According to r2SCAN meta-GGA, the Sr-Rh-Cu compound Sr₃Rh₇Cu₂ (space group R-3m) has a net moment of 0.00 μB/atom.
At the r2SCAN+U level, MnNbO3 (space group P-1) shows a net moment of 0.00 μB/atom.
According to r2SCAN meta-GGA, Ra3Cr2H12 (space group P-3m1) has a net moment of 0.00 μB/atom.
According to r2SCAN meta-GGA, FePd6Cu (space group P4/mmm) has a net moment of 0.65 μB/atom.
According to r2SCAN meta-GGA, lanthanum manganese iridium silicide (La₂MnIr₃Si₄) (space group P-4m2) has a net moment of 0.00 μB/atom.
According to r2SCAN meta-GGA, Hf2FeB2 (space group P4/mbm) has a net moment of 0.00 μB/atom.
At the r2SCAN+rVV10 level, Sr4N2Cl5 (space group Immm) shows a net moment of 0.00 μB/atom.
At the r2SCAN meta-GGA level, La2MnIr4Si3 (space group P-4m2) shows a net moment of 0.00 μB/atom.
At the r2SCAN+rVV10 level, sodium lithium plutonium bromide (Na₂LiPuBr₆) (space group R3) shows a net moment of 0.50 μB/atom.
According to r2SCAN meta-GGA, the Y-Ni-Pt compound YNi₄Pt (space group F-43m) has a net moment of 0.33 μB/atom.
At the r2SCAN meta-GGA level, vanadium chromium gallium carbide (VCrGaC) (space group P-3m1) shows a net moment of 0.00 μB/atom.
At the r2SCAN+U level, NaMo₂(PO₄)₃ (space group C2) shows a net moment of 0.00 μB/atom.
At the r2SCAN meta-GGA level, rubidium palladium aluminum fluoride (RbPdAlF₆) (space group Pnma) shows a net moment of 0.00 μB/atom.
According to r2SCAN meta-GGA, yttrium copper palladium oxide (Y₂CuPdO₆) (space group P2₁/c) has a net moment of 0.10 μB/atom.
According to r2SCAN meta-GGA, silver ruthenium fluoride (Ag₃RuF₇) (space group Cm) has a net moment of 0.00 μB/atom.
At the r2SCAN meta-GGA level, the Co-Cu compound CoCu (space group R-3m) shows a net moment of 0.00 μB/atom.
At the r2SCAN+rVV10 level, cesium cerium protactinium selenide (Cs₃Ce₃PaSe₈) (space group R-3m) shows a net moment of 0.13 μB/atom.
According to r2SCAN+U+rVV10, TlMn3I8 (space group R-3m) has a net moment of 1.22 μB/atom.
According to r2SCAN+U+rVV10, potassium silver molybdenum bromide (KAgMoBr₆) (space group C2/c) has a net moment of 0.00 μB/atom.
According to r2SCAN meta-GGA, Fe5Al8 (space group I-43m) has a net moment of 0.00 μB/atom.
According to r2SCAN meta-GGA, RhSn4S8 (space group R-3m) has a net moment of 0.05 μB/atom.
At the r2SCAN meta-GGA level, copper magnesium rhodium fluoride (CuMgRhF₆) (space group P4₂nm) shows a net moment of 0.00 μB/atom.
According to r2SCAN+U+rVV10, cobalt gallium chloride (CoGa₂Cl₈) (space group C2/c) has a net moment of 0.00 μB/atom.
At the r2SCAN meta-GGA level, manganese palladium titanium selenide (MnPdTiSe₄) (space group Cm) shows a net moment of 0.53 μB/atom.